Compound & Case & Functional & Remark & Result \\
\hline
bare W(110) & reaction AlMe3 → C3H8Al* + H* (by C-H scission; AlMe3 = trimethylaluminium) at a full inhibitor layer of butanethiol (bound by BuSH → C4H9S* + ½ H2; 6.1 per nm²), 1.48 nm² cell & optB88-vdW//r²SCAN+rVV10 & not checked against measurements; the inhibitors move aside, over an unknown barrier & reaction energy before product desorption, relative to the separated reactants 1.33 eV \\
amorphous HfO2 with 6.7 OH per nm² & HfCl4 adsorbed on a full inhibitor layer of methanethiol (bound by MeSH + OH* → CH3S* + H2O; 3.3 per nm²), less one molecule per cell,, 1.19 nm² cell & rev-vdW-DF2//r²SCAN+rVV10 & not checked against measurements; one patch of a glass that a learned potential made & molecular ΔE$_{ads}$ (negative for binding) -1.25 eV \\
Si(100)-(2×1), with one H on each dimer atom, carrying the product of Si-H* + Ru(tmm)(CO)3 → Si-Ru(CO)3(tmm·H)* & reaction Ru(CO)3(tmm·H)* + H2 → RuH(CO)3* + tmm·H2, in-plane cell area 1.18 nm² & r²SCAN+rVV10 & the precursor's own reaction is doubtful & r(Ru–H) for the bond formed, product structure 1.66 Å \\
clean Ru(0001) surface & reaction [C6H5N]H* + Rh(acac)3 → [C6H5N]Rh(acac)2* + Hacac (Rh(acac)3 = tris(acetylacetonato)rhodium) at a full inhibitor layer of aniline (bound by aniline → C6H6N* + ½ H2; 1.9 per nm²), in-plane cell area 1.57 nm² & optB88-vdW//r²SCAN+rVV10 & not checked against measurements; the top may be a constrained point on the way into the layer & E$_{TS}$ − E(separated reactants) 0.24 eV; reaction barrier from the adsorbed state 1.41 eV \\
amorphous SiO$_2$ with 4.1×10¹⁴ OH/cm² & bis(ethylcyclopentadienyl)ruthenium adsorbed on a full inhibitor layer of octylphosphonic acid (bound by OctPO3H2 + OH* → PC8H18O3* + H2O; 4.1 per nm²), in-plane cell area 1.45 nm² & transition-state theory on r²SCAN+rVV10 & not checked against measurements; one patch of a glass that a learned potential made; the slab has a lower form; with estimated vibrations & decadic logarithm of the molecular desorption rate constant in s⁻¹ at 150 °C 12.1 \\
clean Cu(111) surface & reaction C8H18O3P* + H2 → OctPO3H2 + H* at a full inhibitor layer of octylphosphonic acid (bound by OctPO3H2 → PC8H18O3* + ½ H2; 5.4 per nm²), in-plane cell area 1.48 nm² & r²SCAN+rVV10 & this method missed its lab check on layers' densities and losses & reaction energy before product desorption, relative to the separated reactants 0.38 eV \\
wurtzite CoO(0001) with 5.7 bridging OH per nm² (a model of cobalt's native oxide) & reaction O-[C6H11]* + MoO2Cl2 → O-MoOCl2(O[C6H11])* at a full inhibitor layer of 3-hexyne (bound by hexyne + H* → C6H11*; 2.8 per nm²), 1.40 nm² cell, gas at 10 Pa & transition-state theory on r²SCAN+rVV10 & not checked against measurements; an unconfirmed saddle; its electronic state is in doubt; with estimated vibrations & log10(ν / s⁻¹) of the reaction out of the adsorbed state at 400 °C 11.5; log10 of the forward rate constant from the adsorbed state (s⁻¹) at 400 °C 5.6 \\
TiN(111) surface with 1 ML of NH at the lattice positions of the next N layer & reaction N-H* + MoF6 → N-MoF5* + HF, 10 Pa gas pressure, 0.93 nm² cell & transition-state theory on optB88-vdW//r²SCAN+rVV10 & r2SCAN+rVV10 missed its lab check on sticking probabilities & log10 of the backward rate constant (s⁻¹) at 250 °C -3.3; log10 of the reactive uptake coefficient at 250 °C -3.9 \\
(100)-oriented Ge substrate (2×1, every dimer atom bonded to one H) relative to an amorphous SiO$_2$ substrate (4.1 OH/nm²) & initial uptake of SnCl4 with no inhibitor, precursor supplied at 10 Pa & transition-state theory on r²SCAN+rVV10 (no better than guessing on published processes) & this method missed its lab check on sticking probabilities; first steps on ideal surfaces, not a film's selectivity; one patch of a glass that a learned potential made; the slab has a lower form; this approach missed its lab check on selectivity; uptake on H-terminated Ge is rough; uptake on SiO2 may be too low & decadic logarithm of the rate of uptake on H-terminated Ge normalised to that on SiO$_2$ (400 °C) -4.1; decadic logarithm of the rate of uptake on H-terminated Ge normalised to that on SiO$_2$ (550 °C) -3.1 \\
a-MoO$_3$ with 4.1 OH/nm² (Mo native oxide model) & tricarbonyl(trimethylenemethane)ruthenium adsorbed on a full inhibitor layer of aniline (bound by aniline + OH* → C6H6N* + H2O; 2.7 per nm²), in-plane cell area 1.46 nm² & optB88-vdW//r²SCAN+rVV10 & not checked against measurements; one patch of a glass that a learned potential made & molecular ΔE$_{ads}$ (negative for binding) -1.03 eV \\
bare Mo(110) & MoF6 adsorbed on a full inhibitor layer of trimethoxy(propyl)silane (bound by Si(nPr)(OMe)3 → SiC5H13O2* + CH2O* + ½ H2; 2.0 per nm²), 1.54 nm² cell & transition-state theory on optB88-vdW//r²SCAN+rVV10 & not checked against measurements; it binds more strongly between the inhibitors; the adsorbed precursor is ionized, so this holds only at about one per cell; with estimated vibrations & Arrhenius activation energy for molecular desorption (400 °C) 1.89 eV; decadic logarithm of the molecular desorption rate constant in s⁻¹ at 250 °C -2.9; decadic logarithm of the molecular desorption rate constant in s⁻¹ at 400 °C 1.2; decadic logarithm of the molecular desorption rate constant in s⁻¹ at 550 °C 3.8 \\
bare Rh(111) & tetrakis(dimethylamido)hafnium adsorbed on a full inhibitor layer of (dimethylamino)trimethylsilane (bound by SiMe3(NMe2) → SiC5H14N* + ½ H2; 2.0 per nm²), 0.99 nm² cell, gas at 10 Pa & transition-state theory on optB88-vdW//r²SCAN+rVV10 & not checked against measurements; its electronic state is in doubt; r2SCAN+rVV10's magnetism here may be an artefact; with estimated vibrations & common logarithm of the fraction of sites occupied by the intact molecule at equilibrium at 250 °C, disregarding reactions -3.9 \\
a-Ta$_2$O$_5$ (4.7 OH/nm²) after the reaction O-H* + Mo(NtBu)2(NMe2)2 → O-Mo(NtBu)2(NMe2)* + HNMe2 & reaction Mo(NtBu)2(NMe2)* + H2 → MoH(NtBu)2* + HNMe2, 10 Pa gas pressure, 1.27 nm² cell & transition-state theory on ωB97M-V//r²SCAN+rVV10 & not checked against measurements; one patch of a glass that a learned potential made; the reference surface relaxed to a lower form; the slab has a lower form & Arrhenius activation energy E$_a$ with the adsorbed state as initial state, T = 250 °C 1.21 eV; log10 of the forward rate constant from the adsorbed state (s⁻¹) at 250 °C -1.5; log10 of the backward rate constant (s⁻¹) at 250 °C -2.6; Arrhenius activation energy for desorption of the gaseous product at 250 °C 1.19 eV; 250 °C desorption rate constant of the gaseous product, as log10(k/s⁻¹) 6.0; log10 of the reactive uptake coefficient at 250 °C -14.4 \\
amorphous Si3N4 with 4.3 NH2 and 4.3 NH per nm², carrying the product of N-H* + MoO2(acac)2 → N-MoO2(acac)* + Hacac & reaction MoO2(acac)* + H2 → MoHO(OH)(acac)*, 10 Pa gas pressure, 2.33 nm² cell & transition-state theory on rev-vdW-DF2//r²SCAN+rVV10 & not checked against measurements; its edge-sharing tetrahedra may be unusually reactive; one patch of a glass that a learned potential made; the precursor's own reaction is doubtful; the product can fall back, so it assumes a further step that takes 1 s; the reference surface relaxed to a lower form; the slab has a lower form; with estimated vibrations & log10 of the site-normalised net rate (s⁻¹) at 150 °C, parallel reactions not considered -18.6; log10 of the site-normalised net rate (s⁻¹) at 250 °C, parallel reactions not considered -17.2; log10 of the site-normalised net rate (s⁻¹) at 350 °C, parallel reactions not considered -16.3; log10 of the site-normalised net rate (s⁻¹) at 450 °C, parallel reactions not considered -15.6 \\
AlN(0001), with NH2 on three in four of the top Al atoms and NH3 on the rest, carrying the product of N-H* + Ru(cymene)(chd) → N-Ru(cymene)(chd·H)* & reaction Ru(cymene)(chd·H)* + H2 → RuH(cymene)* + chd·H2, in-plane cell area 1.00 nm² & r²SCAN+rVV10 & the polar slab has an unscreened field; the precursor's own reaction is doubtful & r(Ru–H) for the bond formed, product structure 1.60 Å \\
bare CoSi$_2$(111) slab with a Si-Co-Si top trilayer & reaction [C5H14NSi]* + Ru(tmm)(CO)3 → [C5H14NSi]Ru(tmm)(CO)2* + CO (Ru(tmm)(CO)3 = tricarbonyl(trimethylenemethane)ruthenium) at a full inhibitor layer of (dimethylamino)trimethylsilane (bound by SiMe3(NMe2) → SiC5H14N* + H*; 2.7 per nm²), less one molecule per cell,, 10 Pa gas pressure, 1.10 nm² cell & transition-state theory on optB88-vdW//r²SCAN+rVV10 & not checked against measurements; from a constrained structure, not a true saddle; the final products' energy is unknown; with estimated vibrations & log10 of the site-normalised net rate (s⁻¹) at 150 °C, parallel reactions not considered -26.5; log10 of the site-normalised net rate (s⁻¹) at 250 °C, parallel reactions not considered -22.0; log10 of the site-normalised net rate (s⁻¹) at 350 °C, parallel reactions not considered -19.0 \\
GaN(0001) surface terminated by OH on three quarters of the top Ga and by H$_2$O on the remaining quarter & reaction Mo(CO)6 → Mo(CO)5* + CO, 10 Pa gas pressure, 1.05 nm² cell & transition-state theory on r²SCAN+rVV10 & this method missed its lab check on sticking probabilities; the polar slab has an unscreened field; the slab has a lower form & Arrhenius activation energy E$_a$ with the adsorbed state as initial state, T = 250 °C 1.35 eV; log10(ν / s⁻¹) of the reaction out of the adsorbed state at 250 °C 12.7; log10 of the forward rate constant from the adsorbed state (s⁻¹) at 250 °C -0.3; log10 of the backward rate constant (s⁻¹) at 250 °C 5.8; log10 of the reactive uptake coefficient at 250 °C -13.7 \\
(0001)-oriented wurtzite ZnO with a hydroxyl-terminated surface carrying 5.6 bridged OH groups/nm² & bis(ethylcyclopentadienyl)ruthenium adsorbed, in-plane cell area 1.08 nm² & r²SCAN+rVV10 & the polar slab has an unscreened field & shortest H–Zn distance between the molecule and the surface (H in the molecule, Zn in the surface) 2.54 Å; sum of the Bader net atomic charges over the adsorbed molecule -0.03 e \\
amorphous Al$_2$O$_3$ with 7.2×10¹⁴ OH/cm² & reaction SiMe2(NMe2)2 → SiMe2(NMe2)* + NMe2* (with one of the surface's OH pulled off it and onto the Si in the product's settled form, so that the unit has no bond to the surface; SiMe2(NMe2)2 = bis(dimethylamino)dimethylsilane), 10 Pa gas pressure, 1.11 nm² cell & transition-state theory on rev-vdW-DF2//r²SCAN+rVV10 & this method missed its lab check on sticking probabilities; a product has no bond to the surface, and might desorb; one patch of a glass that a learned potential made; other bonds change too; the product can fall back, so it assumes a further step that takes 1 s; the saddle covers only part of the step; the slab has a lower form; with estimated vibrations & log10 of the site-normalised net rate (s⁻¹) at 150 °C, parallel reactions not considered -11.9; log10 of the site-normalised net rate (s⁻¹) at 250 °C, parallel reactions not considered -10.6; log10 of the site-normalised net rate (s⁻¹) at 350 °C, parallel reactions not considered -9.8; log10 of the site-normalised net rate (s⁻¹) at 450 °C, parallel reactions not considered -9.8 \\
clean Pt(111) surface & reaction HfCl4 → HfCl3* + Cl* at a full inhibitor layer of butylphosphonic acid (bound by BuPO3H2 → PC4H10O3* + ½ H2; 4.8 per nm²), 10 Pa gas pressure, 1.67 nm² cell & transition-state theory on r²SCAN+rVV10 & not checked against measurements; from a constrained structure, not a true saddle; the inhibitors move aside, over an unknown barrier; with estimated vibrations & log10(ν / s⁻¹) of the reaction out of the adsorbed state at 250 °C 13.1; log10 of the forward rate constant from the adsorbed state (s⁻¹) at 250 °C -6.8 \\
Si0.5Ge0.5(100), with OH on each dimer's Si and H on its Ge, on alternate sides of the row & reaction Ge-H* + MoOCl4 → Ge-(MoOCl4·H)*, 1.22 nm² cell, gas at 10 Pa & transition-state theory on HSE06-D3(BJ)//r²SCAN+rVV10 & r2SCAN+rVV10 missed its lab check on sticking probabilities; an electron probably moves on adsorption; one random arrangement of the alloy; with estimated vibrations & log10 of the forward rate constant from the adsorbed state (s⁻¹) at 250 °C -1.4 \\
model native oxide of W: a-WO$_3$, 4.1 OH nm⁻² & reaction O-H* + MoCl5 → O-MoCl4* + HCl at a full inhibitor layer of acetic acid (bound by AcOH + OH* → C2H3O2* + H2O; 3.4 per nm²), 10 Pa gas pressure, 1.46 nm² cell & transition-state theory on rev-vdW-DF2//r²SCAN+rVV10 & not checked against measurements; a product has no bond to the surface, and might desorb; a surface atom is drawn up, over an unknown barrier; an unconfirmed saddle; may be too low, as electrons probably enter the slab's coarsely sampled conduction band; one patch of a glass that a learned potential made; with estimated vibrations & log10 of the backward rate constant (s⁻¹) at 400 °C 0.4 \\